ZnSiPSb (space group No. 25) / revPBE (remark: doubtful: it includes the strain energy of another functional's geometry) / formation enthalpy 0.03 eV atom⁻¹
RbKCuBr4 (space group No. 119) / DFT (PBEsol) / formation enthalpy -1.12 eV atom⁻¹
BiSbSe3 (space group No. 160), R3m-ordered, unlike-pair fraction 50% / PBE+D3(BJ) / formation enthalpy -0.34 eV atom⁻¹
Li2AgCl3 (space group Immm) / r2SCAN+D3(BJ) (remark: doubtful: it includes the strain energy of another functional's geometry) / formation enthalpy -1.62 eV atom⁻¹
Ge2Sb2SeTe4 (space group No. 8) / MACE-MPA-0 (machine-learned potential) / formation enthalpy -0.11 eV atom⁻¹
Mg2Cd6S3Se5 (space group No. 8) / WC (remark: doubtful: it includes the strain energy of another functional's geometry) / formation enthalpy -0.77 eV atom⁻¹
AlBNAs (space group P-6m2) / r2SCAN+D3(BJ) / formation enthalpy -0.29 eV atom⁻¹
InGa2N2Sb (space group Imm2) / DFT (PBEsol) / formation enthalpy -0.14 eV atom⁻¹
FeCoPdCu (space group Pmmm) / PET-OMat-S (machine-learned potential) / formation enthalpy 0.04 eV atom⁻¹
Sb8Te9 (space group No. 166) / PBE+D3(BJ) / formation enthalpy -0.11 eV atom⁻¹
Y2TaNbO8 (space group No. 30) / DFT (PBE) (remark: doubtful: it includes the strain energy of another functional's geometry) / formation enthalpy -3.03 eV atom⁻¹
V2CO (space group No. 187) / r2SCAN meta-GGA (remark: doubtful: it includes the strain energy of another functional's geometry) / formation enthalpy -1.37 eV atom⁻¹
HfTiS4 (space group No. 11) / DFT (PBE) / formation enthalpy -1.32 eV atom⁻¹
Eu2Fe12As4P3 (space group No. 174) / PBE+U / formation enthalpy -0.37 eV atom⁻¹
Fe5B2Sn (space group No. 140) / DFT (PBE) / formation enthalpy -0.08 eV atom⁻¹
Hf3Si3N8 (space group No. 44) / TPSS (remark: doubtful: it includes the strain energy of another functional's geometry) / formation enthalpy -1.12 eV atom⁻¹
EuMnGaAl2 (space group Pnma) / PBE+U / formation enthalpy -0.22 eV atom⁻¹
HfSnSe4 (space group No. 74) / DFT (PBE) (remark: doubtful: it includes the strain energy of another functional's geometry) / formation enthalpy -0.76 eV atom⁻¹
Pb3ZrTi2O9 (space group No. 123) / DFT (PBE) (remark: doubtful: it includes the strain energy of another functional's geometry) / formation enthalpy -2.31 eV atom⁻¹
Ba2InSbO6 (space group No. 123) / PBE+D3(BJ) / formation enthalpy -2.14 eV atom⁻¹
Sc4InN5 (space group No. 166) / DFT (PBEsol) (remark: doubtful: it includes the strain energy of another functional's geometry) / formation enthalpy -1.63 eV atom⁻¹
Ho6Tb2Fe5C12 (space group No. 12) / DFT (PBE) / formation enthalpy -0.21 eV atom⁻¹
T2-MgAl2C2 (space group No. 164) / revPBE / formation enthalpy -0.11 eV atom⁻¹
PdCuIn (space group No. 156) / RPBE / formation enthalpy -0.17 eV atom⁻¹